DFT results

Calculations on CdRb2SiTe4 (space group #121) with r2SCAN+rVV10 yield a density-of-states mass of conduction electrons of 0.38 m_e, a NC (300 K) of 5.8e+18 cm^-3, a splitting between the lowest and second-lowest conduction bands of 2.07 eV, a mh* of 0.92 m_e, a valence band DOS mass of 2.6 m_e and an effective valence band density of states (300 K) of 1.1e+20 cm^-3.